Simulation summary

r2SCAN on HSE06 geometries predicts that the Li-Al pair (Li_Ga–Al_Ga) in beta-Ga₂O₃ (space group C2/m, #12) (charge +1, spin 3/2, on the Ga site with 4 O at a mean 1.84 Å and the Ga site with 6 O at a mean 2.00 Å, about C1 symmetry, nucleus: Ga with 4 O at 1.82 to 1.89 Å, 3.64 Å from the atom with the most spin) (remark: the ground state is unsure) has a Voronoi spin population of the atom of -0.007 electrons.